Calculated properties

r²SCAN predicts that the random-alloy phase of Cr1.5Fe0.5B (I4/mcm, tetragonal) has an alloy mixing energy E_mix of 42.5 meV/atom, a solid-solution interaction parameter W of 0.340 eV per shared site, a net spin magnetization of 0.35 μ_B/atom, a D_calc of 7.02 g/cm³ and an excess volume relative to Vegard's law of -0.1 %.
r2SCAN+rVV10 predicts that the random-alloy phase of V1.875Mn0.125O5 (Pmmn, orthorhombic) has an alloy mixing energy E_mix of 2.4 meV/atom, a solid-solution interaction parameter W of 0.141 eV per shared site, a net spin magnetization of 0.04 μ_B/atom, a D_calc of 3.51 g/cm³ and an excess volume relative to Vegard's law of 0.0 %.
r2SCAN+U predicts that the random-alloy phase of V0.5Ti1.5O3 (C2/c, monoclinic) (remark: The cell didn't keep the structure that is given, since the atoms of one kind of site moved 0.10 Å together, so its values are those of a distorted form) has an alloy mixing energy E_mix of -18.6 meV/atom, a solid-solution interaction parameter W of -0.248 eV per shared site, a net spin magnetization of 0.00 μ_B/atom, a D_calc of 4.53 g/cm³ and an excess volume relative to Vegard's law of -0.1 %.
r²SCAN gives the random-alloy phase of Zr5Si1.5Ga1.5 (P63/mcm, hexagonal) an alloy mixing energy E_mix of -10.4 meV/atom, a solid-solution interaction parameter W of -0.111 eV per shared site, a net spin magnetization of 0.00 μ_B/atom, a D_calc of 6.31 g/cm³ and an excess volume relative to Vegard's law of -0.2 %.